Computed values

With PBE0-1/3, we obtain for Pt₄Se₃SO₁₆ (Imm2, no. 44) (remark: doubtful: the cell and its end members may not have kept one structure) a mixing energy relative to PtSeO₄ and PtSO₄ in the Cmcm structure of 1.700 meV atom⁻¹. With PBE0-1/3, we obtain for Pt₂SeSO₈ (Amm2, no. 38) a mixing energy relative to PtSeO₄ and PtSO₄ in the Cmcm structure of 1.815 meV atom⁻¹.